First-principles data

With HSE06, we obtain for the $\mathrm{Zn_{Si}}$ defect in diamond cubic Si (charge -1, spin 1/2, about Cs symmetry, nucleus: Si with 4 Si at 2.35 to 2.36 Å, 5.98 Å from the atom with the most spin) a Voronoi spin population of the atom of 0.023 electrons, an integrated s spin density inside the atomic PAW sphere of 0.001 electrons, an atomic p spin population ρ$_{p}$ (PAW sphere) of 0.010 electrons and a d-orbital spin population in the atom's PAW sphere of 0.001 electrons.
With rev-vdW-DF2, we obtain for MoO2(CH3)I adsorbed on Mo(110) (remark: this method missed its lab check) an E$_{f}$ [Mo(s)/CH$_{4}$(g)/HI(g)/H$_{2}$O(g)/H$_{2}$(g) references] of -4.20 eV.
With rev-vdW-DF2, we obtain for an ordered monolayer of the thiol C6H6S (R-SH → RS* + H*, R = phenyl, H* on a surface anion) on pristine m-HfO$_{2}$(001) (packing density 2.53 molecules/nm², 2 per supercell) (remark: not checked against measurements; includes a rearrangement of the surface) an average reaction energy per adsorbate (uncoated surface and gas as reference, negative = favourable) of -1.89 eV and a grafting energy per unit area from the vapour onto the ungrafted surface (negative = favourable) of -4.8 eV/nm².
Calculations on a free-standing (101) film of 12 cation layers cut from monoclinic (P21/c) Hf0.5Zr0.5O2 (Hf and Zr in alternate planes, bare) with r2SCAN on r2SCAN+rVV10 geometries (remark: not checked against measurements) yield a surface energy σ (mean of both faces) of 1.8 J/m2, a total energy relative to the bulk m-phase (P21/c) of 379.2 meV per cation and an absolute vacuum-level difference between the two surfaces of 0.01 eV.